## tetragonal CaRh₂Al₂ intermetallic [P4/mbm, tetragonal], (100) facet, slab thickness = 11.1 Å
BEEF-vdW results
workfunction: 4.55 eV